DFT results

crystal, space group, case, functional, remark, work function [eV]
LaScPt2Zn, I-4m2, "(100) surface, 8.1 Å film", r²SCAN, -, 3.39
LaYCu2Si2, "P-3m1, #164", "(11-20)-oriented surface, slab thickness = 4.1 Å", HSE06, "doubtful: the cells may differ in a second way, such as a distortion that only some of them made, so their differences needn't come from the stated change", 2.85
La2Rh2Bi, "P4/mbm, #127", "(100)-oriented surface, slab thickness = 11.5 Å", HSE06, -, 2.64
WRu2Ga, "P4/mmm, #123", "(110)-oriented surface, slab thickness = 4.2 Å", r2SCAN+SOC, -, 4.91
SrAu2Sn2, "P21/m, #11", "(010)-oriented surface, slab thickness = 9.2 Å", MS-PBEl, -, 3.77
Sc2RuIr, "Fm-3m, #225", "(110)-oriented surface, slab thickness = 6.7 Å", HSE06, -, 4.25
SrAg2Zn2, "P4/nmm, #129", "(100)-oriented surface, slab thickness = 4.5 Å", optB88-vdW, doubtful, 3.70
CrFeCo2, I-4m2, "(100) surface, 3.5 Å film", HSEsol, doubtful, 4.24
MgHfNiCu, F-43m, "(110) surface, 6.6 Å film", PBEsol, -, 3.98
HfTi2V2N5, I4/mmm, "(110) surface, 6.3 Å film", HSE06, -, 2.76
ZrAuIn, "F-43m, #216", "(110)-oriented surface, slab thickness = 20.4 Å", r2SCAN+SOC, -, 4.13
Hf4InC2Sb, "P-6m2, #187", "(11-20)-oriented surface, slab thickness = 6.7 Å", HSE06, -, 3.63
BiTeSe4, "P2/m, #10", "2D form, 2 layers thick", r2SCAN+D3(BJ), -, 5.83
Ir7Rh3, C2/m, "(010) surface, 5.7 Å film", HSE03, -, 5.30
Ca5Mg4Y, "P4/mmm, #123", "(101)-oriented surface, slab thickness = 15.2 Å", HSE12s, -, 3.08
Co2Cu2Al, "R-3m, #166", "(10-11)-oriented surface, slab thickness = 6.6 Å", HSE06, doubtful, 4.15